Calculated properties

Q: What does DFT (r2SCAN) give for N on S's site next to a vacancy of W in 2H-WS2 (P63/mmc) (2H polytype, at the measured lattice, charge 0, Cs symmetry, local vibrational mode: the highest of 2)?
A: The fraction of the mode's kinetic energy localized on the defect's N atom is 0.81, the fractional contribution to the kinetic energy of the mode from one sulfur atom located 1.81 Å from the defect nitrogen is 0.17 and the tilt of the defect N atom's oscillation direction away from the c-axis is 34 deg.

Q: What does PW6B95-D3(BJ)//ωB97X-D3(BJ) give for the exchange reaction HfI₄(g) + BCl₃(g) → HfClI₃(g) + BCl₂I(g) (remark: not checked against measurements)?
A: The enthalpy change from reactants to products at 298 K is 15.0 kJ mol⁻¹.

Task: estimate the r²SCAN with half a core hole result for the O atom (of those within 4 Å) whose 1s level changes most at an O vacancy (charge 0) in amorphous Ga-Zn-O with Ga:Zn = 2:1 (remark: such values missed their lab check; a learned potential made the glass; some sites include a lasting rearrangement of the glass).
Answer: chemical shift of the O K-edge NEXAFS onset from the same atom's defect-free value, mean across the 11 sites with 2 Ga and 1 Zn in the first coordination shell -0.37 eV, shift of the O K-edge absorption onset relative to the same atom without the defect, mean over the 13 sites bonded to 3 Ga -0.56 eV, chemical shift of the O K-edge NEXAFS onset from the same atom's defect-free value, mean across the 3 sites with 1 Ga and 3 Zn in the first coordination shell -0.31 eV, ⟨ΔE_centroid⟩ (O K-edge XAS, same atom with defect minus without, mean over 32 sites) -0.05 eV, shift in the centre of gravity of the O K-edge absorption with respect to the same atom in the absence of the defect, minimum across 32 sites -0.48 eV and defect-induced shift of the O K-edge XAS centroid for the same atom (highest of 32 sites) 0.39 eV

Task: estimate the DFT (r2SCAN) result for an O atom (bonded to 1 In and 2 Ga at 1.84 to 2.16 Å) in amorphous In-Ga-O with In:Ga = 1:2 (defect-free, quenched sample 8) (remark: such values missed their lab check; a learned potential made the glass).
Answer: ¹⁷O quadrupole coupling constant (C_Q) 5.49 MHz and electric field gradient asymmetry parameter 0.07

Task: estimate the r²SCAN+rVV10 result for the band of the antisymmetric C-H stretch of CH2 bonded to C and O (mixed with the antisymmetric C-H stretch of CH3 bonded to C; one mode per cell) at the reacting site after the step O-H* + SiMe3(OEt) → O-SiMe2(OEt)* + CH4 on amorphous SiO2 with 4.1 OH per nm² (1.5 nm² cell) (remark: not checked against measurements; one small patch, and a learned potential made the glass; the product may have lower forms).
Answer: infrared band strength per cell for out-of-plane polarisation 2.3 km/mol

Task: estimate the PBE0-D3(BJ)/SMD//B3LYP-D4 result for the breaking of the Ge-Se bond in a cluster model of GeSe, GeH₂(OH)-SeGeH₃, on reaction with HCl in the aqueous phase (3 further explicit waters, etchant at 1 mol/L, its parts already together, associative path) (remark: this method missed its lab check; no saddle was found, so a constrained structure stands in for it).
Answer: relative Gibbs energy of TS1 (Ge-Cl formation, 25 °C, separated reactants taken as zero) 48.8 kJ mol⁻¹

Task: estimate the RPBE//rev-vdW-DF2 result for the reaction CH2CO* → CH2* + CO* on Rh(100).
Answer: forward activation barrier from the adsorbed reactant 0.39 eV and energy of the activated complex relative to the reactant in the gas phase -0.84 eV

Q: What does harmonic transition-state theory on rev-vdW-DF2 give for H₂* → 2 H* on Al-terminated Al₃Ta(110) at 15.8 Ta nm⁻² precoverage (1.4 nm² cell) (remark: this method missed its lab check on clean surfaces' barriers)?
A: The log10 of the reverse rate coefficient in s⁻¹ per surface site at 300 °C, for unit coverages of the reacting species is -2.6 and the log10 of the reactive sticking coefficient at 300 °C is 0.0.